r2SCAN meta-GGA predicts that Mn2Fe4Ga2C (P4/mmm) has an unscreened free-carrier plasma energy ħω_p of 4.10 eV, a lowest principal unscreened plasma frequency of 3.76 eV, a lowest volume plasmon energy Ep of 17.06 eV, a plasmonic FOM (−Re ε/Im ε) at 633 nm of 0.11, a solar energy absorption of an opaque layer of 43 % and a light transmittance τv of a 10 nm layer of 26 %.

r2SCAN meta-GGA predicts that Pd8AuP2 (C2/m) has a mean Bader charge on palladium atoms of 0.00 e, a mean Bader charge on gold atoms of -0.25 e and a mean Bader charge on phosphorus atoms of 0.13 e.

r2SCAN meta-GGA predicts that CsTi3O(PO4)(P2O7)2 (Cm) has a linear pressure coefficient of Eg of 59.0 meV/GPa, a theoretical change in band gap per unit volumetric strain of -5.48 eV, a theoretical direct-gap volume deformation potential aV of -5.41 eV and a bulk modulus of 92.9 GPa.

r2SCAN meta-GGA gives MgNi6Sn6 (P6/mmm) (remark: metallic, and in good metals electrons carry most of the heat) a B/G of 2.64, a compressional wave velocity of 4.64 km/s, a transverse sound velocity of 2.33 km/s, an average sound speed v_avg of 2.61 km/s, a Debye temperature θD of 307 K and a glass limit of κ_lat of 0.81 W m⁻¹ K⁻¹.

r2SCAN meta-GGA gives Sr4Au3Sn (Pmm2) an imaginary part of the dielectric constant due to interband transitions at 0.5 eV of 32, an imaginary part of the dielectric constant due to interband transitions at 0.75 eV of 32, an imaginary part of the dielectric constant due to interband transitions at 1 eV of 26, an imaginary part of the dielectric constant due to interband transitions at 1.25 eV of 18, an imaginary part of the dielectric constant due to interband transitions at 1.5 eV of 14 and an imaginary part of the dielectric constant due to interband transitions at 2 eV of 9.5.

r2SCAN+rVV10 predicts that Ba6PdSe5 (C2/m) has a minimum Ba–Pd interatomic distance of 3.27 angstrom and a minimum Ba–Se interatomic distance of 3.29 angstrom.

r2SCAN+rVV10 predicts that C16H14I2N2 (P2_1/c) has a volume of 11.6 Å^3/atom.

r2SCAN meta-GGA predicts that Au2GaSb (R3m) has a lightness in the CIE L*a*b* color space of 90, a redness (a*) of -1, a b* (CIELAB color) of 2 and a metric chroma C*ab of 2.

r2SCAN meta-GGA gives YNi2Si (P6_3/mmc) an imaginary part of the dielectric constant due to interband transitions at 3 eV of 7.8 and an imaginary part of the dielectric constant due to interband transitions at 5 eV of 7.1.

r2SCAN+U gives Fe2V4O13 (P21/c) an electron DOS effective mass of 10 m₀, an effective conduction band density of states (300 K) of 8.1e+20 cm^-3, an energy distance to the next-lowest conduction band with the same spin orientation of 0.00 eV, a hole mass of 11 m₀, a hole density-of-states effective mass of 9.1 m₀ and an effective density of states in the valence band at 300 K of 6.9e+20 cm^-3.

r2SCAN meta-GGA gives Hf4Ru2In5 (P2/m) a hyperbolic window width of 0.00 eV and a ⟨ε2^inter⟩ (800–2500 nm) of 39.

r2SCAN meta-GGA gives YPd4Ga8 (I4/mmm) a formation energy per atom of -0.56 eV atom⁻¹.

r2SCAN meta-GGA gives YNi2IrB (P4/mmm) a N_4d(EF) of Y in states/(eV·Y atom) of 0.13, a N_3d(EF) of Ni in states/(eV·Ni atom) of 0.36, a N_5d(EF) of Ir in states/(eV·Ir atom) of 0.27 and a N_2p(EF) of B in states/(eV·B atom) of 0.20.

r2SCAN meta-GGA gives Sr3SeO6 (Cc) an electron effective mass m* of 0.67 m₀.

r2SCAN meta-GGA predicts that Y3ScAg2 (P4/mmm) has a number of 4d electrons per yttrium atom in filled states of 2.2, a normalized first moment of the occupied Y 4d projected density of states about EF of -1.48 eV, a number of 3d electrons per scandium atom in filled states of 1.7, a normalized first moment of the occupied Sc 3d projected density of states about EF of -0.80 eV, a number of 4d electrons per silver atom in filled states of 9.7 and a normalized first moment of the occupied Ag 4d projected density of states about EF of -5.27 eV.

r2SCAN meta-GGA predicts that Y2Al3 (Immm) has a lightness in the CIE L*a*b* color space of 78, a redness (a*) of 0.00, a b* (CIELAB color) of 5 and a metric chroma C*ab of 5.